Calculated properties

Cr3As2O8 (space group P21/c, #14) by r2SCAN meta-GGA => net magnetic moment 0.31 μB per atom
ordered Cd0.25Hg0.25Zn0.5S (space group P3m1, #156) by SevenNet-0 (machine-learned potential) => volume 23.3 Å³ per atom
GaTe, sheet by DFT (PBE) => mean in-plane Young's modulus of the sheet 54.16 N/m
Hf3S4Se2 (space group P-3m1, #164) by PET-OMAD-S (machine-learned potential) (remark: doubtful: it includes the strain energy of another functional's geometry) => formation energy -1.50 eV per atom
NbTaGe (space group P3m1, #156) by SCAN => formation energy -0.01 eV per atom
Al3GaSb2As2 (space group Cmm2) by DFT (PBEsol) => longest distance from Sb to its first shell of neighbours 2.633 Å
Ga2Al3P5 (space group R3m) by PET-OMAD-S (machine-learned potential) => volume 20.3 Å³ per atom
Ti3NiCu2S8 (space group R-3m, #166), biaxially strained by -0.8% in the (0001) plane by CHGNet 0.3.0 (machine-learned potential) => energy relative to the unstrained cell 0.787 meV/atom, mean in-plane stress, positive in tension -0.930 GPa